DFT results

compound & symmetry & functional & hull distance [meV atom⁻¹] & cohesive energy (E_coh) [eV/atom] & mass per unit volume [g/cm3] \\
\hline
K2Zn3RuF12 & R-3m & r²SCAN & 71 & 3.80 & 3.56 \\